Crystal; Case; Functional; Remark; Isotropic hyperfine coupling constant of ¹⁷⁷Hf [MHz]; ¹⁷⁷Hf dipolar HFC A_dip (A∥ = A_iso + 2A_dip) [MHz]
m-hafnia; (Cuᵢ–Y_Hf) defect complex, charge +1, spin 1/2, about C1 symmetry, nucleus: Hf with 7 O at 2.05 to 2.23 Å and 1 Cu at 2.55 Å, 2.55 Å from the atom with the most spin; DD-PBE0 on HSE06 geometries; "hardly checked against measurements for such a metal; the isotropic part lacks core polarization"; -5.66; -0.30